Computed values

[r²SCAN] Cs2NiSb2 (I4/m, tetragonal): D_calc = 3.78 g/cm3, decomposition energy (negative if stable) = 133 meV/atom, E_coh = 2.58 eV per atom, DOS(EF) = 0.13 per eV per atom
[r2SCAN+rVV10] U2OSe2 (P212121, orthorhombic): maximum atomic magnetic moment μ_max = 2.23 Bohr magnetons, Js = 0.00 T
[r²SCAN] Li2CdSi (P63/mmc): ΔHf = -0.25 eV per atom
[r²SCAN] VMn4CoAl2 (R3m, rhombohedral): ΔHf = -0.30 eV per atom
[GGA-PBE] tetragonal V5Si3: magnetization M = 0.00 Bohr magnetons per atom
[HSE] CsCdP (P213): calculated smallest direct gap = 1.58 eV
[HSEsol] NaYSiS4 (Ama2, orthorhombic): calculated smallest direct gap = 3.59 eV, D_calc = 3.04 g/cm3
[r²SCAN] Sr2HfTiO6 (P4cc, tetragonal): ΔHf = -3.54 eV per atom
[r²SCAN] Gd(SeO3)F (P21/m, monoclinic): maximum atomic magnetic moment μ_max = 6.85 Bohr magnetons, Js = 0.78 T, FM stabilisation energy against the most favourable competing order = 0.0 meV per magnetic atom
[r²SCAN] CsCu3Se2 (C2/m, monoclinic): high-frequency dielectric constant ε∞ (r2SCAN) = 7.85
[r²SCAN] SmTlPb2 (P4/mmm): cell volume per atom = 28.5 Å3/atom
[r²SCAN] BiCdO2Cl (P21/m, monoclinic): ΔHf = -1.38 eV per atom
[HSE] Cs3Ag3Sb2 (R-3m, rhombohedral): cell volume per atom = 38.7 Å3/atom
[r2SCAN+U] RbCuMnF6 (P-4m2, tetragonal): ΔHf = -2.53 eV per atom
[r²SCAN] Ti2WAu (Fm-3m): D_calc = 12.31 g/cm3, decomposition energy (negative if stable) = 138 meV/atom, E_coh = 5.36 eV per atom, DOS(EF) = 0.97 per eV per atom
[r²SCAN] RbAlF4 (P4/mmm, tetragonal): calculated smallest direct gap = 8.49 eV